compound  space group  system  method  conduction-band effective mass [m_0]
rhombohedral PbHfS<sub>3</sub> (lead hafnium sulfide)  R3c, #161  ε<sub>biax</sub> = -2.4% in the (0001) plane  LDA  0.36